{"formula": "Sb3AsS6", "case": "Se on the S site (SeS) (site 4 of 6) in a sheet, 1-in-18 replacement", "xc": "hybrid DFT (HSE06)", "remark": "doubtful: it relaxed to a cell whose proportions differ from the given one's by over 8%", "computed widest gap near the Fermi level [eV]": 1.903, "computed gap between filled and empty levels [eV]": 1.903}
{"formula": "(100) Sc2Pt2Ga surface", "sg": "Immm", "case": "thickness t = 6.3 Å", "xc": "hybrid DFT (HSE06)", "density of states within about 0.2 eV of the Fermi level [states/eV per atom]": 0.470}
{"formula": "Ag3P11", "sg": "Cm", "xc": "DFT (r2SCAN)", "computed widest gap near the Fermi level [eV]": 0.966, "computed gap between filled and empty levels [eV]": 0.966}
{"formula": "ordered WS0.25Te1.75", "sg": "P3m1", "case": "neutral Te vacancy (VTe) (site 7 of 7), 36-atom supercell, referenced to the pure elements", "xc": "DFT (LDA)", "remark": "doubtful: it includes the strain energy of another functional's geometry", "defect formation energy [eV]": 3.01}